First-principles data

Ag₂Sb₂SeS₅ (Cm, monoclinic) | r2SCAN+D3(BJ) (remark: doubtful: it includes the strain energy of another functional's geometry) | mixing energy relative to AgSbSe₃ and AgSbS₃ in the C2/m structure 7.961 meV atom⁻¹